* m-HfO2, Pd dopant on a Hf site (Pd_Hf), charge -1, spin 1/2, about C1 symmetry, nucleus: Pd with 6 O at 1.97 to 2.24 Å, part of the defect and with the most spin: DFT-HSE06 net spin within the atom's Voronoi cell 0.664 electrons, l = 0 projected spin population in the atom's PAW sphere 0.002 electrons, integrated p spin density inside the atomic PAW sphere -0.001 electrons, d-projected spin magnetization within the atom's PAW sphere 0.656 electrons